1,2,4-triazole adsorbed on amorphous SiO2 with 4.1 Si-CH3 per nm², coverage 0.69 per nm², intact by RPBE-D3//r²SCAN+rVV10 (remark: not checked against measurements; one small patch, and a learned potential made the glass) → adsorption energy (negative if bound) -0.53 eV
β-Si₃N₄, O-vacancy pair (ON–VSi), charge -3, Cs symmetry, local vibrational mode: the only one found about its light atoms, in a phonon gap by PBEsol at r²SCAN's lattice (remark: its lab check passed, but had no case like this; further local modes may be missing; may lie within the host's longitudinal optical band) → harmonic wavenumber 747 cm-1
CsCl-type NiAl bicrystal with P-for-Ni substitution at its Σ5 (210)[001] symmetric tilt boundary, 1.36 solute atoms per nm² by PBEsol + Landauer transport (remark: the same calculation in r2SCAN missed its lab check on pure metals' clean boundaries; may not be converged) → specific resistance added to the clean boundary's 0.197 fΩ m², specific resistance 0.980 fΩ m², mean electron reflection probability 50.1 %, Landauer conductance per area 0.5107 ×10¹⁵ S/m²
Si-O bond breaking by H₂F₃⁻(aq) in SiO₂ modeled as a Si(OSiH₃)(OH)₂-OSiH₃ cluster, 3 further explicit waters, etchant at 1 mol/L, associative path by LC-ωPBE-D3(BJ)/SMD//B3LYP-D4 (remark: this method missed its lab check) → Gibbs energy barrier at 25 °C (largest rise from the reactants or any minimum reached first) 61.2 kJ/mol, log10 of the Eyring rate per bond in s⁻¹ (25 °C, 1 mol/L of etchant) 2.1
InGaZnO₄ (amorphous, quench rate = 270 K/ps), Zn atom (bonded to 4 O; 3.42 Å from the defect) at an O vacancy holding one H (charge -1; as H on metal; the missing O was bonded to 1 In, 1 Ga and 2 Zn; nearest metals Ga at 1.9 Å, Zn at 2.1 Å, In at 2.3 Å, Ga at 2.4 Å and Zn at 2.5 Å) by r2SCAN (remark: not checked against measurements; a learned potential made the glass; metals trap two of the electrons, and in HSE06 such forms are almost never as stable as charge +1; without the cell's charged background, about 0.2 eV higher per unit of positive charge; with the core hole its sign may differ) → initial-state Zn 1s binding-energy shift (relative to its element's mean in the defect-free film) 0.36 eV, initial-state Zn 1s binding-energy shift (relative to the same atom without the defect) 0.05 eV
intermediate in the aqueous oxidation of the Ge-H bond of Ge(SiH3)F2-H (a cluster model of SiGe) by peracetic acid, 3 further explicit waters, etchant at 1 mol/L, multistep oxidation; at this point: adduct by ωB97M-V/SMD//B3LYP-D4 → Ge-H Wiberg bond order (bond to the leaving group) 0.90, intrinsic atomic orbital charge on the central Ge 1.09 e, intrinsic atomic orbital charge on the leaving H -0.10 e, Ge-O Wiberg bond order (new bond) 0.37
WOF2 adsorbed on W(110) by detailed balance with unit sticking on optB88-vdW//rev-vdW-DF2 (remark: the same calculation in rev-vdW-DF2 missed its lab check on binding energies) → log10 of the desorption rate constant in s⁻¹ (200 °C) -30.5, log10 of the desorption rate constant in s⁻¹ (300 °C) -22.1, log10 of the desorption rate constant in s⁻¹ (400 °C) -16.3
amorphous indium gallium oxide with an atomic In:Ga ratio of 1:1, Ga atom (bonded to 4 O; 3.38 Å from the defect) at an O vacancy holding one H (charge +1; as H on metal; the missing O was bonded to 3 In; nearest metals In at 2.0 Å, In at 2.2 Å, In at 2.5 Å, Ga at 3.4 Å and In at 3.4 Å) by r2SCAN (remark: such values missed their lab check; a learned potential made the glass) → quadrupole coupling C_Q of ⁷¹Ga 21.9 MHz, field-gradient asymmetry η 0.70
GeH₄ + SiH₄ → GeH₃SiH₃ + H₂ (silylation, gas phase) by transition-state theory with Eckart tunneling on ωB97M-V//ωB97X-D3(BJ) (remark: not checked against measurements) → log10 of the reaction probability per collision (100 °C, high-pressure limit) -42.4, log10 of the reaction probability per collision (200 °C, high-pressure limit) -34.2, log10 of the reaction probability per collision (300 °C, high-pressure limit) -28.6, log10 of the reaction probability per collision (400 °C, high-pressure limit) -24.6
CC(O)CHCO adsorbed on Mo(111) by rev-vdW-DF2 → shortest bond from adsorbate C to surface Mo 2.12 Å, shortest bond from adsorbate O to surface Mo 2.14 Å, longest C-C bond length within the adsorbate 1.47 Å, longest C-O bond length within the adsorbate 1.39 Å, C-H bond length within the adsorbate 1.10 Å
tetragonal P42/nmc ZrO₂, clamped to the polar phase's (001) plane at 0% biaxial strain, in its own lowest orientation by LDA (remark: not checked against measurements) → shortest edge of the pseudocubic cell 5.016 Å, middle edge of the pseudocubic cell 5.022 Å, longest edge of the pseudocubic cell 5.213 Å
a parallel bilayer of H-MoTe2 with its upper layer shifted 5/12 of the cell's long diagonal from AbA AbA stacking, at -1% biaxial strain, sites lettered from the bottom, anions in capitals, AbA BcB is at 1/3 by r²SCAN+rVV10 (remark: not checked against measurements) → energy relative to AbA BcB stacking 9.91 meV per unit cell, interlayer spacing between the facing atomic planes 3.669 Å, electrostatic potential step (vacuum above minus below) -29.8 mV